At the PET-OMat-S (machine-learned potential) level, Al3TeSe3 (Pm) (remark: doubtful: it includes the strain energy of another functional's geometry) shows an energy of mixing from Al3Se4 and Al3Te4 in the R-3m structure of 17.22 meV/atom.